First-principles data

r2SCAN shifted to the HSE06 gap predicts that Ag1 Ba2 In1 O4 (P4/mmm, tetragonal) has a zero-frequency electronic refractive index of 2.04, a high-frequency dielectric constant of 4.17, a n at 589 nm of 2.12, a long-wavelength Δn of 0.081, a birefringence (λ = 589 nm) of 0.095 and a direct absorption onset at α = 1 μm⁻¹ of 3.61 eV.
r2SCAN shifted to the HSE06 gap predicts that Sr2GdNbO6 (P21/c) has a zero-frequency electronic refractive index of 2.02, a high-frequency dielectric constant of 4.07, a n at 589 nm of 2.06, a long-wavelength Δn of 0.010, a birefringence (λ = 589 nm) of 0.011 and an Abbe number (ν_d) of 32.